Relaxed structures from a DFT study of an O vacancy near the interface of HfO2/SiO2 on Si(110)

They can include metastable forms and reference structures, such as a clean host or a free molecule. Learned potentials proposed many of the starting structures, and made any amorphous part.

A periodic cell (H4Hf34O129Si122), relaxed in r2SCAN:
289
Lattice="10.8885 0 0 0 11.549 0 -0.6497 0.8591 35.8661" pbc="T T T"
Si 2.391 5.877 0.174
Si 2.537 9.894 0.248
Si 8.014 6.031 0.279
Si 1.172 7.937 0.315
Si 6.704 8.008 0.273
Si 6.753 3.993 0.35
Si 7.898 10.07 0.354
Si 6.492 0.41 0.537
Si 8.098 2.082 0.528
Si 2.581 2.167 0.477
Si 1.226 0.258 0.567
Si 1.097 3.969 0.556
Si 3.916 5.995 2.092
Si 5.296 7.941 2.196
Si 3.877 9.836 2.233
Si 5.348 4.102 2.28
Si 9.329 6.012 2.281
Si 10.719 7.949 2.288
Si 9.322 9.887 2.287
Si 5.175 0.241 2.419
Si 9.427 2.132 2.435
Si 3.923 2.214 2.389
Si 10.761 0.204 2.466
Si 10.689 4.088 2.47
Si 2.583 6.022 4.133
Si 6.653 4.107 4.237
Si 8.003 6.031 4.223
Si 1.18 7.929 4.221
Si 6.608 7.928 4.176
Si 2.561 9.832 4.217
Si 7.986 9.844 4.233
Si 1.236 0.222 4.33
Si 6.63 0.221 4.268
Si 2.536 2.193 4.288
Si 7.979 2.154 4.281
Si 1.198 4.124 4.338
Si 5.28 4.1 6.149
Si 3.905 6.017 6.118
Si 5.273 7.931 6.115
Si 5.275 0.238 6.183
Si 10.715 0.231 6.198
Si 3.926 2.174 6.181
Si 9.358 2.167 6.21
Si 9.351 6.027 6.162
Si 10.731 7.935 6.168
Si 3.927 9.853 6.155
Si 9.347 9.851 6.174
Si 10.716 4.106 6.263
Si 6.601 7.934 8.049
Si 1.214 0.234 8.081
Si 6.62 0.248 8.115
Si 2.567 2.167 8.105
Si 7.999 2.171 8.146
Si 6.63 4.091 8.077
Si 2.566 6.008 8.096
Si 7.981 6.025 8.07
Si 1.219 7.948 8.082
Si 2.579 9.866 8.102
Si 7.969 9.854 8.105
Si 1.204 4.088 8.197
Si 9.418 6.033 9.931
Si 10.703 11.772 9.944
Si 5.262 0.248 10.045
Si 5.281 4.076 10.007
Si 5.242 7.934 9.973
Si -0.145 7.963 9.99
Si 9.347 9.865 10.023
Si 3.873 2.182 10.063
Si 9.399 2.164 10.069
Si 3.901 5.981 10.062
Si 3.896 9.874 10.082
Si -0.164 4.115 10.15
Si 6.827 4.076 11.79
Si 8.1 6.02 11.823
Si 6.744 7.913 11.759
Si 2.335 2.232 11.895
Si 1.232 7.907 11.898
Si 1.106 11.787 11.861
Si 6.663 11.798 11.934
Si 8.064 2.122 12.013
Si 2.545 5.989 12.039
Si 2.505 9.884 12.036
Si 8.066 9.863 12.015
Si 1.009 4.139 12.247
Si 5.365 4.131 13.523
Si 3.814 2.386 13.618
Si 5.439 8.018 13.642
Si 5.116 0.472 13.674
Si -0.192 0.336 13.797
Si 4.09 6.051 13.834
Si -0.069 7.779 13.81
Si 4.136 9.912 13.771
Si 9.246 6.038 13.861
Si 9.563 9.758 13.935
Si 9.123 2.025 14.161
Si 10.43 4.08 14.381
O 1.036 0.738 14.887
H 5.768 0.802 14.943
H 8.237 6.323 14.918
O 6.482 8.349 14.865
O 3.281 2.851 15.145
O 5.666 3.971 15.186
O 0.9 7.571 15.177
O 3.56 5.528 15.345
O 8.152 1.543 15.43
O 8.815 9.414 15.375
O 3.989 9.532 15.389
Si 4.155 4.065 15.86
Si 7.292 9.26 15.914
O 0.701 10.015 15.91
O 6.802 10.805 16.06
Si 1.297 11.476 16.243
Si 1.025 8.534 16.464
Si 7.533 0.603 16.624
O 2.826 11.337 16.734
Si -0.219 4.394 16.856
Si 3.509 9.87 16.874
O 2.461 8.653 17.207
O 9.277 5.171 17.275
O 7.122 8.513 17.319
O 4.126 3.896 17.439
O 0.509 0.499 17.504
O 6.439 1.396 17.541
O 10.565 2.92 17.549
O -0.076 8.198 17.573
O 8.702 11.661 17.637
O 0.913 5.192 17.739
O 4.541 9.938 18.119
Si 0.468 1.824 18.411
Si 8.593 5.708 18.616
O 7.001 5.881 18.604
O 1.928 2.265 18.977
O 8.969 7.306 18.992
Si 6.477 1.79 19.121
Hf 6.842 7.937 19.145
Si 10.452 8.014 19.118
O 7.267 3.165 19.32
Hf 3.635 3.709 19.329
Si 1.143 5.458 19.355
Hf 9.12 11.163 19.481
O 2.722 5.484 19.595
O 4.762 7.902 19.66
Si 4.216 9.479 19.662
O -0.252 1.22 19.772
O 4.985 2.036 19.79
O 0.537 6.919 19.784
O 10.351 9.426 19.92
O 7.702 9.624 19.86
O 7.249 0.613 19.977
O 8.945 5 20.035
O 2.717 9.812 20.114
O 0.478 4.301 20.28
O 4.973 4.84 20.482
Hf 6.958 4.568 20.692
O 5.206 10.107 20.775
O 6.719 6.741 20.991
Hf 1.583 1.509 21.074
O 2.97 2.983 21.135
Hf 4.539 6.691 21.453
O 9.022 11.28 21.519
Hf 6.905 10.757 21.599
Hf 10.091 4.624 21.82
O 3.151 12.053 21.8
Hf 4.567 2.112 21.975
O 6.358 3.092 22.043
O 9.555 7.449 22.028
O 3.101 7.984 22.005
O 0.71 11.214 21.959
Hf 2.482 10.021 22.123
Hf 9.991 9.434 22.19
O 8.087 5.023 22.483
O 9.422 2.861 22.627
O 7.805 9.205 22.587
O 5.654 12.021 22.609
O 0.99 2.199 22.826
O 3.405 5.588 22.763
Hf 7.766 7.123 22.781
O 0.536 5.537 22.853
O 0.943 8.781 22.902
O 5.629 7.417 23.098
Hf 10.125 0.882 23.206
Hf 1.77 6.97 23.401
O 3.735 2.909 23.72
Hf 7.572 2.922 23.712
O 3.775 10.034 23.749
O 8.224 0.98 23.875
O 9.793 10.489 23.865
O 5.969 4.712 24.418
Hf 4.002 4.849 24.514
Hf 4.865 8.507 24.611
O 6.284 10.136 24.597
Hf 4.969 11.689 24.558
Hf 1.896 2.308 24.734
O 8.343 6.738 24.727
O 6.035 1.898 24.765
O 3.323 7.127 24.798
O 0.179 1.147 24.991
O 3.127 0.78 25.244
O 2.061 4.295 25.252
O 0.669 6.795 25.304
Hf 8.279 10.543 25.375
O 7.949 3.534 25.612
Hf 7.145 5.462 25.986
O 5.858 7.097 25.983
O 9.728 9.231 25.989
Hf 9.799 7.349 26.094
O 8.864 12.029 26.466
O 3.879 5.43 26.632
O 4.51 9.25 26.584
O 5.28 11.822 26.619
Hf 6.437 2.361 26.711
Hf 1.735 5.695 26.785
O 1.588 2.056 26.868
O 7.367 9.818 27.033
Hf -0.116 12.072 27.03
O 4.39 2.577 27.162
O 8.574 6.156 27.308
Hf 3.25 0.804 27.391
O 6.217 4.295 27.372
Hf 4.458 7.348 27.449
O 1.731 10.846 27.362
O 0.131 4.671 27.546
O 2.446 7.568 27.58
Hf 5.74 10.213 27.902
O -0.108 7.406 27.951
Hf 1.113 9.053 28.249
Hf 4.386 4.188 28.401
O 6.799 1.701 28.509
O -0.441 1.76 28.468
O 2.447 4.566 28.453
O -0.515 10.457 28.462
Hf 1.025 3.052 28.683
O 5.361 8.51 28.926
Hf 9.762 5.681 28.956
O 4.891 6.065 29.017
O 4.292 11.445 28.995
O 2.624 1.84 29.242
O 8.004 11.315 29.596
O 8.245 4.63 29.708
Si 9.465 10.644 29.802
Si 7.292 1.183 29.944
O 0.186 4.351 30.116
O 1.714 8.976 30.067
O 4.66 3.303 30.303
O 9.127 9.177 30.288
Hf 4.091 1.146 30.571
O 8.335 2.199 30.621
O 9.74 6.762 30.618
Hf 5.343 7.221 30.627
O 6.018 0.926 30.898
O -0.536 11.477 30.862
Si 8.16 3.753 31.056
O 7.209 7.51 31.06
Si 8.766 7.904 31.189
O 3.974 8.407 31.354
Si 2.379 8.492 31.482
O 0.402 2.312 31.609
Si 0.04 3.901 31.686
Si 5.172 4.053 31.703
O 4.802 5.6 31.699
O 6.772 3.911 31.86
O 1.782 7.042 31.892
Si -0.259 0.9 32.107
O 9.378 4.098 32.094
O 3.265 11.785 32.102
O 1.091 4.659 32.653
O 9.01 8.36 32.725
O 1.984 9.511 32.663
O 4.415 3.115 32.815
O 9.261 1.139 32.931
Si 2.255 11.036 33.122
O 0.825 11.779 33.084
Si 1.275 6.2 33.166
O -0.194 6.63 33.656
Si 9.579 7.705 34.068
Si 4.347 3.085 34.446
Si 8.96 1.185 34.51
O 2.259 6.419 34.461
O 2.727 10.973 34.686
O 8.139 2.526 34.93
O 2.803 3.102 34.931
O 5.112 4.437 34.945
O 8.408 6.93 34.871
H 5.149 8.843 34.95
O 8.185 11.363 34.919
O 5.026 1.719 35.013
O -0.628 8.858 34.982
O -0.503 1.299 35.227
H -0.511 4.652 35.294

A periodic cell (H4Hf34O129Si122, charge +2), relaxed in r2SCAN:
289
Lattice="10.8885 0 0 0 11.549 0 -0.6497 0.8591 35.8661" pbc="T T T"
Si 2.433 5.847 0.1
Si 8.043 5.997 0.224
Si 6.728 7.982 0.21
Si 2.57 9.866 0.209
Si 6.774 3.961 0.306
Si 1.199 7.914 0.277
Si 7.934 10.032 0.306
Si 2.609 2.135 0.433
Si 1.242 0.232 0.522
Si 6.516 0.379 0.492
Si 8.128 2.048 0.474
Si 1.119 3.943 0.462
Si 3.953 5.977 2.023
Si 5.338 7.915 2.137
Si 5.391 4.077 2.241
Si 9.358 5.996 2.223
Si 3.906 9.818 2.19
Si 9.359 9.86 2.237
Si 3.963 2.197 2.337
Si 10.764 7.916 2.252
Si 5.213 0.208 2.376
Si 10.799 0.171 2.423
Si 9.461 2.109 2.377
Si 10.728 4.058 2.373
Si 2.639 6.002 4.056
Si 6.648 7.924 4.117
Si 6.671 0.206 4.217
Si 8.027 2.128 4.227
Si 2.59 2.168 4.232
Si 1.249 4.114 4.22
Si 6.695 4.091 4.197
Si 8.045 6.008 4.163
Si 1.223 7.911 4.179
Si 2.606 9.805 4.169
Si 8.037 9.823 4.18
Si 1.282 0.211 4.274
Si 3.961 6.01 6.038
Si -0.107 0.212 6.142
Si 5.329 0.216 6.134
Si 3.975 2.161 6.135
Si 9.415 2.156 6.148
Si 5.334 4.077 6.112
Si 10.77 4.088 6.114
Si 9.402 6.021 6.083
Si -0.103 7.92 6.122
Si 5.325 7.915 6.06
Si 9.404 9.85 6.116
Si 3.966 9.851 6.106
Si 1.273 0.223 8.028
Si 1.27 4.086 8.005
Si 6.682 4.081 8.044
Si 2.644 5.998 8.009
Si 8.023 6.016 7.976
Si 1.275 7.938 8.036
Si 6.671 7.952 7.98
Si 8.034 9.855 8.04
Si 6.667 0.256 8.072
Si 2.627 2.152 8.056
Si 8.062 2.155 8.089
Si 2.654 9.836 8.072
Si 9.437 6.046 9.824
Si -0.121 4.117 9.864
Si 4.038 6.006 9.937
Si -0.148 11.746 9.87
Si 5.308 0.265 10
Si 9.44 2.167 10.027
Si 5.38 4.053 10.01
Si -0.077 7.947 9.954
Si 5.402 7.91 9.953
Si 9.384 9.847 9.976
Si 4.009 9.86 10.036
Si 3.884 2.212 10.06
Si 6.93 4.024 11.827
Si 8.32 5.895 11.847
Si 2.673 6.081 11.843
Si 6.844 7.804 11.825
Si 1.129 11.817 11.776
Si 2.272 2.326 11.867
Si 1.03 4.406 11.866
Si 1.336 8.011 11.852
Si 6.703 11.776 11.897
Si 8.183 2.034 12.04
Si 8.084 9.799 11.958
Si 2.62 9.952 11.967
Si 10.214 5.453 13.275
Si 5.399 4.075 13.517
Si 5.162 0.458 13.649
Si 3.789 2.368 13.579
Si 5.438 7.955 13.68
Si -0.098 11.611 13.741
Si 4.063 6.011 13.757
Si 0.059 7.668 13.782
Si 4.146 9.921 13.812
Si 9.506 9.551 13.876
Si 9.199 1.76 14.246
O 1.279 11.781 14.678
H 5.788 0.878 14.912
Si 9.704 3.949 14.972
O 6.381 8.181 14.987
O 3.266 2.792 15.103
O 5.612 3.977 15.178
O 3.469 5.46 15.214
O 0.869 7.766 15.222
H 8.268 4.249 15.262
O 8.731 9.251 15.295
O 8.136 1.227 15.385
O 3.864 9.621 15.407
Si 4.084 4.038 15.839
Si 7.252 9.122 15.978
O 6.729 10.66 16.09
Si 1.253 11.502 16.27
O 0.412 10.125 16.4
Si 0.887 8.589 16.62
Si 7.52 0.421 16.673
Si 3.433 9.856 16.945
O 2.702 11.307 16.941
O 0.491 1.152 16.973
Si 10.404 4.367 17.183
O 2.382 8.646 17.238
O 4.033 3.912 17.409
O 9.167 5.383 17.434
O 7.156 8.427 17.401
O 6.484 1.314 17.558
O 8.719 11.48 17.638
O -0.139 7.996 17.682
O 0.807 5.093 17.863
O 10.181 3.024 18.069
O 4.511 9.866 18.146
Si 0.393 1.891 18.399
O 6.885 5.913 18.727
Si 8.471 5.787 18.796
O 1.845 2.331 18.975
Si 6.46 1.765 19.139
O 8.869 7.345 19.208
Si 10.396 7.945 19.249
O 7.184 3.177 19.33
Hf 3.6 3.686 19.34
Hf 6.736 7.965 19.263
Si 1.074 5.382 19.479
Hf 9.091 11.073 19.528
O -0.131 0.923 19.619
O 2.658 5.433 19.642
O 4.656 7.854 19.705
Si 4.167 9.447 19.711
O 4.946 1.992 19.769
O 0.458 6.837 19.92
O 7.683 9.613 19.93
O 7.248 0.608 20.004
O 10.355 9.383 19.995
O 8.866 4.991 20.14
O 2.684 9.819 20.16
O 0.419 4.246 20.428
O 4.905 4.806 20.537
Hf 6.882 4.534 20.762
O 5.235 10.043 20.767
Hf 1.544 1.453 21.074
O 2.93 2.935 21.12
O 6.646 6.741 21.066
Hf 4.474 6.667 21.517
O 9.005 11.261 21.555
Hf 6.89 10.762 21.662
O 3.107 12.02 21.809
Hf 10.021 4.641 21.931
Hf 4.515 2.083 21.989
O 0.664 11.183 22.011
O 6.315 3.038 22.071
O 9.507 7.411 22.121
O 3.042 7.967 22.05
Hf 2.422 9.994 22.181
Hf 9.953 9.408 22.268
O 7.993 4.998 22.564
O 7.766 9.196 22.647
O 5.587 11.988 22.628
O 9.384 2.86 22.701
O 0.956 2.153 22.821
O 3.347 5.564 22.81
Hf 7.704 7.104 22.857
O 0.49 5.507 22.966
O 0.895 8.759 22.974
Hf 10.084 0.867 23.244
O 5.567 7.386 23.164
Hf 1.723 6.948 23.47
O 3.7 2.884 23.724
Hf 7.52 2.903 23.758
O 3.719 10.012 23.789
O 8.156 0.943 23.858
O 9.763 10.485 23.92
O 5.934 4.665 24.47
Hf 3.97 4.823 24.552
O 6.227 10.115 24.634
Hf 4.914 11.674 24.585
Hf 1.853 2.296 24.739
Hf 4.814 8.492 24.664
O 6.001 1.863 24.808
O 8.303 6.691 24.782
O 3.281 7.094 24.854
O 0.133 1.157 25.015
O 3.074 0.77 25.255
O 2.038 4.274 25.281
O 0.637 6.792 25.361
Hf 8.222 10.528 25.407
O 7.918 3.497 25.657
Hf 7.11 5.425 26.041
O 5.831 7.072 26.025
O 9.642 9.193 26.005
Hf 9.754 7.32 26.141
O 8.825 12.029 26.474
O 4.463 9.22 26.627
O 5.205 11.787 26.641
O 3.864 5.4 26.664
Hf 6.418 2.319 26.751
Hf 1.715 5.679 26.811
O 1.556 2.045 26.883
Hf -0.156 12.066 27.045
O 7.326 9.844 27.086
O 4.37 2.553 27.183
Hf 3.21 0.789 27.406
O 6.209 4.245 27.435
O 8.535 6.132 27.361
O 1.703 10.83 27.367
Hf 4.435 7.32 27.488
O 0.102 4.663 27.566
O 2.419 7.54 27.617
Hf 5.686 10.203 27.937
O -0.148 7.405 27.998
Hf 1.101 9.039 28.259
Hf 4.354 4.164 28.415
O 10.352 10.445 28.449
O 6.774 1.573 28.522
O -0.468 1.743 28.495
O 2.417 4.562 28.483
Hf 1.004 3.037 28.684
Hf 9.749 5.665 28.983
O 5.339 8.488 28.957
O 4.25 11.428 29.023
O 4.877 6.038 29.051
O 2.612 1.847 29.258
O 8.232 4.62 29.748
O 8.017 11.264 29.701
Si 9.488 10.613 29.816
Si 7.284 1.133 29.978
O 0.169 4.322 30.131
O 1.74 8.997 30.07
O 4.683 3.287 30.304
O 9.212 9.127 30.285
Hf 4.085 1.14 30.574
O 8.32 2.176 30.622
Hf 5.354 7.206 30.64
O 9.747 6.708 30.681
O 6.006 0.902 30.935
O -0.468 11.434 30.854
Si 8.161 3.724 31.079
O 7.221 7.52 31.064
Si 8.784 7.882 31.19
O 3.994 8.394 31.39
Si 2.399 8.484 31.469
O 0.439 2.284 31.629
Si 0.043 3.867 31.692
Si 5.192 4.037 31.695
O 4.821 5.581 31.73
O 1.798 7.021 31.844
O 6.783 3.88 31.906
Si -0.217 0.865 32.091
O 9.386 4.04 32.126
O 3.265 11.761 32.103
O 1.097 4.637 32.655
O 9.017 8.363 32.729
O 1.985 9.471 32.68
O 4.417 3.078 32.79
O 9.284 1.097 32.893
Si 1.306 6.183 33.115
Si 2.265 11.002 33.107
O 0.836 11.748 33.115
O -0.136 6.646 33.665
Si 9.607 7.694 34.041
Si 4.362 3.042 34.403
O 2.313 6.401 34.409
Si 8.974 1.16 34.455
O 2.768 10.946 34.674
O 8.45 6.884 34.843
O 8.147 2.499 34.877
O 2.822 3.056 34.898
O 5.121 4.389 34.931
H 5.168 8.814 34.893
O 8.198 11.339 34.877
O 5.042 1.678 34.986
O 10.253 8.844 34.993
O -0.511 1.284 35.218
H -0.465 4.586 35.19

A periodic cell (H4Hf34O129Si122, charge +2), relaxed in r2SCAN:
289
Lattice="10.8885 0 0 0 11.549 0 -0.6497 0.8591 35.8661" pbc="T T T"
Si 2.409 5.832 0.144
Si 8.022 5.983 0.244
Si 6.714 7.957 0.238
Si 6.77 3.939 0.315
Si 1.189 7.888 0.311
Si 2.541 9.846 0.253
Si 7.913 10.015 0.304
Si 1.222 0.209 0.528
Si 6.508 0.356 0.493
Si 8.115 2.026 0.472
Si 2.579 2.116 0.456
Si 1.108 3.926 0.514
Si 3.941 5.945 2.058
Si 9.342 5.962 2.243
Si 5.315 7.892 2.168
Si 3.9 9.787 2.214
Si 9.334 9.833 2.245
Si 5.369 4.048 2.251
Si 10.73 7.896 2.271
Si 5.198 0.19 2.381
Si 10.763 0.154 2.424
Si 9.439 2.083 2.387
Si 3.943 2.161 2.355
Si 10.698 4.04 2.422
Si 2.605 5.972 4.094
Si 6.629 7.878 4.15
Si 6.656 0.17 4.227
Si 2.556 2.141 4.249
Si 8.001 2.102 4.241
Si 6.675 4.054 4.21
Si 8.019 5.981 4.181
Si 1.202 7.878 4.195
Si 2.579 9.782 4.186
Si 8.008 9.791 4.195
Si 1.256 0.172 4.277
Si 1.223 4.073 4.277
Si 5.299 0.185 6.138
Si 10.746 0.175 6.149
Si 3.953 2.119 6.14
Si 5.301 4.047 6.121
Si 3.932 5.966 6.077
Si 9.38 5.976 6.104
Si 5.291 7.882 6.089
Si 10.758 7.883 6.143
Si 3.949 9.803 6.117
Si 9.372 9.801 6.136
Si 9.392 2.114 6.163
Si 10.741 4.055 6.19
Si 7.994 5.984 7.995
Si 6.623 7.889 8.025
Si 1.256 11.72 8.027
Si 6.646 0.21 8.066
Si 2.598 2.111 8.061
Si 8.027 2.124 8.095
Si 1.244 4.035 8.104
Si 6.655 4.04 8.051
Si 2.609 5.953 8.059
Si 1.253 7.889 8.057
Si 2.622 9.8 8.072
Si 7.989 9.805 8.067
Si 9.425 5.994 9.84
Si -0.168 11.709 9.864
Si 3.879 2.147 10.043
Si 9.424 2.1 10.02
Si 5.339 4.009 10.012
Si -0.154 4.06 10.004
Si 3.955 5.921 10.026
Si -0.109 7.912 9.973
Si 5.315 7.855 9.992
Si 3.975 9.816 10.036
Si 9.367 9.802 9.982
Si 5.294 11.753 9.995
Si 6.886 3.957 11.827
Si 8.153 5.908 11.788
Si 1.12 11.739 11.768
Si 2.31 2.212 11.881
Si 6.767 7.833 11.856
Si 1.334 7.96 11.857
Si 6.691 11.748 11.883
Si 8.158 2.003 12.014
Si 2.603 6.005 11.987
Si 8.068 9.782 11.967
Si 2.623 9.911 11.982
Si 0.917 4.276 12.141
Si 9.988 5.681 13.214
Si 5.396 4.118 13.537
Si 5.167 0.481 13.623
Si 3.812 2.391 13.593
Si -0.108 11.569 13.731
Si 4.095 6.026 13.82
Si 0.077 7.742 13.8
Si 5.444 7.995 13.762
Si 4.17 9.945 13.812
Si 9.485 9.554 13.888
Si 9.282 1.806 14.124
Si 0.054 3.599 14.465
H 9.719 4.808 14.524
O 1.272 11.702 14.691
H 5.824 0.895 14.876
O 3.305 2.781 15.144
O 6.38 8.244 15.097
O 5.65 3.96 15.207
O 0.901 7.795 15.241
O 3.512 5.479 15.297
O 8.779 9.221 15.348
O 8.29 1.481 15.434
O 3.92 9.714 15.437
Si 4.124 4.041 15.846
Si 7.289 9.226 16.008
O 6.879 10.803 16.004
Si 1.275 11.48 16.282
O 0.436 10.113 16.52
Si 7.633 0.565 16.625
Si 0.968 8.582 16.652
O 0.543 1.176 16.947
O 9.097 5.496 17.011
Si 3.488 9.901 16.962
O 2.711 11.329 16.997
O 2.472 8.66 17.249
O 4.076 3.941 17.433
O 7.191 8.678 17.512
O 6.539 1.355 17.557
O 8.784 11.585 17.646
O 0.035 7.924 17.764
O 10.102 2.963 17.957
Si 9.994 4.537 18.037
O 0.57 5.18 18.178
O 4.563 9.929 18.178
Si 0.431 1.945 18.334
Si 8.329 6.153 18.302
O 6.786 6.181 18.596
O 1.825 2.483 18.967
Si 6.501 1.787 19.131
O 8.897 7.499 19.084
O 7.243 3.204 19.284
Hf 3.649 3.8 19.332
O 9.012 5.006 19.319
Si 10.466 8.011 19.299
Hf 6.749 8.264 19.402
Hf 9.179 11.149 19.51
O -0.059 1.004 19.603
Si 1.047 5.492 19.714
O 4.638 7.895 19.737
Si 4.258 9.516 19.747
O 4.991 2.056 19.769
O 2.635 5.483 19.769
O 7.318 0.679 20.038
O 10.487 9.477 19.987
O 0.467 6.953 20.14
O 7.921 9.7 20.142
O 2.835 10.003 20.255
O 5.03 4.899 20.481
O 0.348 4.286 20.57
Hf 7.041 4.662 20.567
O 5.54 9.957 20.658
O 6.784 6.862 21.023
Hf 1.544 1.576 21.054
O 2.962 3.022 21.102
Hf 4.564 6.732 21.523
O 9.168 11.387 21.555
Hf 7.086 10.947 21.836
O 3.077 0.631 21.927
Hf 4.564 2.184 21.95
O 6.403 3.194 22.023
O 8.418 5.118 22.063
O 3.151 8.052 22.093
O 0.722 11.343 22.077
O 9.637 7.599 22.166
Hf 2.46 10.11 22.236
Hf 10.319 4.325 22.309
Hf 10.052 9.528 22.296
O 5.51 12.049 22.593
O 0.747 2.46 22.669
O 3.404 5.619 22.793
Hf 7.894 7.097 22.818
O 7.899 9.313 22.826
O 0.986 8.868 23.003
O 0.58 5.573 23.103
O 9.258 2.854 23.249
O 5.713 7.348 23.169
Hf 10.049 0.902 23.28
O 7.932 0.689 23.533
Hf 1.821 7.056 23.494
O 3.731 2.939 23.714
Hf 7.326 2.772 23.834
O 3.698 9.994 23.836
O 9.925 10.584 24.001
O 5.982 4.555 24.425
Hf 4.017 4.878 24.542
O 6.167 10.128 24.558
Hf 4.802 11.645 24.558
O 8.41 6.266 24.652
Hf 4.91 8.462 24.661
Hf 1.897 2.361 24.767
O 5.959 1.749 24.904
O 3.357 7.096 24.858
O 0.227 1.249 24.955
O 3.025 0.797 25.24
Hf 8.15 10.442 25.222
O 2.102 4.325 25.277
O 0.756 6.855 25.37
O 9.231 8.817 25.599
O 7.835 3.338 25.723
O 5.899 7.008 25.982
Hf 7.119 5.299 26.059
Hf 9.771 7.102 26.058
O 8.893 11.999 26.193
O 4.562 9.19 26.594
O 5.059 11.719 26.621
O 3.929 5.398 26.671
Hf 6.366 2.204 26.842
Hf 1.781 5.708 26.836
O 1.584 2.098 26.861
O 7.337 10.008 27.015
Hf -0.183 12.093 26.962
O 4.365 2.508 27.288
O 8.526 6.044 27.334
O 1.661 10.817 27.326
Hf 3.158 0.756 27.44
O 6.239 4.138 27.507
O 0.127 4.737 27.534
Hf 4.503 7.348 27.484
O 2.467 7.548 27.648
O -0.193 7.455 27.925
Hf 5.737 10.282 27.967
Hf 1.082 9.021 28.273
O 10.358 1.813 28.355
O 10.29 10.471 28.354
O 6.73 1.146 28.467
Hf 4.375 4.183 28.456
O 2.428 4.542 28.481
Hf 0.992 3.035 28.677
O 5.409 8.515 28.924
Hf 9.739 5.648 29.002
O 4.942 6.053 29.038
O 4.178 11.403 29.041
O 2.52 1.796 29.28
O 8.226 4.589 29.725
Si 9.538 10.59 29.806
O 8.004 11.099 29.862
Si 7.246 0.979 30.003
O 0.15 4.302 30.11
O 1.722 8.968 30.072
O 4.652 3.267 30.311
O 9.475 9.081 30.287
O 8.254 2.124 30.484
Hf 4.024 1.121 30.606
Hf 5.413 7.221 30.635
O 9.756 6.663 30.687
O -0.426 11.505 30.758
O 5.951 0.848 30.94
Si 8.139 3.652 31.034
O 7.288 7.622 30.957
Si 8.858 7.898 31.19
O 3.997 8.368 31.323
Si 2.403 8.445 31.47
O 0.454 2.27 31.616
Si 0.035 3.844 31.689
Si 5.188 4.01 31.713
O 4.907 5.577 31.696
O 6.775 3.786 31.874
O 1.812 6.984 31.851
Si -0.216 0.85 32.078
O 9.361 3.957 32.074
O 3.246 11.736 32.123
O 1.071 4.629 32.638
O 9.017 8.363 32.73
O 2.017 9.432 32.679
O 4.385 3.084 32.797
O 9.273 1.069 32.861
Si 1.283 6.171 33.139
Si 2.253 10.961 33.138
O 0.814 11.681 33.072
O -0.178 6.628 33.623
Si 9.591 7.687 34.062
Si 4.339 3.037 34.431
O 2.272 6.383 34.429
Si 8.974 1.125 34.45
O 2.734 10.919 34.694
O 8.422 6.886 34.841
O 8.153 2.465 34.873
O 2.797 3.049 34.909
O 5.109 4.388 34.923
H 5.146 8.787 34.925
O 8.199 11.305 34.867
O 5.026 1.669 34.98
O -0.622 8.827 34.991
O -0.489 1.244 35.168
H -0.49 4.611 35.242
